Calculated properties

Ti₃NbSe₂ in P4mm / r²SCAN / magnetization M: 0.00 μB per atom
Mn2NiGe in I4/mmm / r²SCAN (remark: the magnetic order is undecided) / magnetization M: 1.91 μB per atom